Computed values

- 2H-AlN, P incorporated on the Al sublattice, q = -2, with off-site relaxation of the phosphorus atom: PBEsol on-site force constant of P (softest direction) 11.5 eV/Å², on-site force constant of P (intermediate direction) 12.9 eV/Å², on-site force constant of P (stiffest direction) 16.6 eV/Å²
- 4H-SiC in P6_3mc, P incorporated on the Si sublattice, 4H, Si(k) site, q = +1: HSE06 on-site force constant of P (softest direction) 31.6 eV/Å², on-site force constant of P (intermediate direction) 32.2 eV/Å², on-site force constant of P (stiffest direction) 32.2 eV/Å²
- zinc-blende GaAs in F-43m, P on Ga's site, charge +1, 1 unpaired electron: PBEsol (remark: from a small supercell, whose images affect the defect strongly) on-site force constant of P (softest direction) 8.2 eV/Å², on-site force constant of P (intermediate direction) 8.2 eV/Å², on-site force constant of P (stiffest direction) 8.9 eV/Å²
- wurtzite ZnO, P incorporated on the Zn sublattice, defect charge of +3: PBEsol on-site force constant of P (softest direction) 49.5 eV/Å², on-site force constant of P (intermediate direction) 50.8 eV/Å², on-site force constant of P (stiffest direction) 50.8 eV/Å²
- corundum (Al2O3), interstitial P, defect charge of +3: r2SCAN on-site force constant of P (softest direction) 47.0 eV/Å², on-site force constant of P (intermediate direction) 47.7 eV/Å², on-site force constant of P (stiffest direction) 47.7 eV/Å²
- zinc-blende GaSb in F-43m, P on Ga's site, neutral: r2SCAN (remark: rough, as its electronic state depends on the k-points) on-site force constant of P (softest direction) 6.0 eV/Å², on-site force constant of P (intermediate direction) 6.0 eV/Å², on-site force constant of P (stiffest direction) 7.1 eV/Å²
- ZnInGaO4 in R3m, P incorporated on the In sublattice, ordered structure, +2 charge state: r2SCAN on-site force constant of P (softest direction) 21.4 eV/Å², on-site force constant of P (intermediate direction) 25.0 eV/Å², on-site force constant of P (stiffest direction) 25.0 eV/Å²
- β-Si3N4 in P6_3/m, P incorporated on the N sublattice, N Wyckoff site 6h, neutral charge state, P displaced from the site on relaxation: HSE06 (remark: its small supercell probably lowers the symmetry) on-site force constant of P (softest direction) 8.8 eV/Å², on-site force constant of P (intermediate direction) 26.5 eV/Å², on-site force constant of P (stiffest direction) 37.2 eV/Å²